Calculations on lithium fluoride in I4/mmm with vdW-DF2 yield a wavenumber of the lowest-lying optical phonon at the Brillouin zone centre (negative if imaginary) of 164.9 cm-1.
With DFT-PBEsol, we obtain for LaPdInGa2 in F222 a volume of 20 Å^3/atom.